{"compound": "amorphous SiO2 with 4.1 OH per nm²", "system": "reaction O-H* + Ru(acac)2(CO)2 → O-Ru(acac)(CO)2* + Hacac (Ru(acac)2(CO)2 = bis(acetylacetonato)dicarbonylruthenium) at a full inhibitor layer of acetic acid (bound by AcOH + OH* → C2H3O2* + H2O; 3.4 per nm²), less one molecule per cell,, 1.45 nm² cell, gas at 10 Pa", "method": "transition-state theory on rev-vdW-DF2//r2SCAN+rVV10", "remark": "not checked against measurements; one patch of a glass that a learned potential made; the slab has a lower form; with estimated vibrations", "Arrhenius activation energy of the reaction from the adsorbed state at 250 °C [eV]": 1.42, "log10 of the forward rate constant from the adsorbed state (s⁻¹) at 250 °C": -2.4, "log k_b (base 10, backward reaction, s⁻¹) at 250 °C": 7.0, "Arrhenius activation energy for desorption of the gaseous product at 250 °C [eV]": 0.75, "log10[k_des(product) (s⁻¹)] at 250 °C": 11.6, "log10 γ (γ = reaction probability per collision) at 250 °C": -13.5}